## YRuRh₂C (P4/mmm), point defect V_Y⁰, 30 atoms per supercell, pure elements as reference
r²SCAN results
defect formation energy: 5.34 eV

## NbW₃S₃Se₅ (P3m1), point defect Nb_W⁰ (site 3 of 3), 36 atoms per supercell, pure elements as reference
r²SCAN+rVV10 results
defect formation energy: -0.97 eV

## ScHfN2 (R-3m), neutral Hf-on-Sc antisite, 28-atom cell, from the pure elements
OFR2 results
remark: doubtful: it includes the strain energy of another functional's geometry
defect formation energy: 0.51 eV

## Sr5Pb3F (Fmmm), neutral F interstitial, 36-atom cell, from the pure elements
GGA-PBEsol results
defect formation energy: -4.42 eV

## CuGe₂P₃ (Imm2), point defect V_Cu⁰, 30 atoms per supercell, pure elements as reference
BEEF-vdW results
remark: doubtful: it includes the strain energy of another functional's geometry
defect formation energy: 0.85 eV

## Ti₃TaAl₄ (C2/m), point defect Hᵢ⁰, 32 atoms per supercell, pure elements as reference
r²SCAN results
defect formation energy: 0.01 eV

## InGaAl₄Sb₆ (Pm), point defect V_Ga⁰, 48 atoms per supercell, pure elements as reference
r²SCAN results
remark: doubtful
defect formation energy: 2.49 eV

## Ga3AlSb4 (Amm2), neutral Al vacancy, 32-atom cell, from the pure elements
r²SCAN results
remark: doubtful: it includes the strain energy of another functional's geometry
defect formation energy: 2.54 eV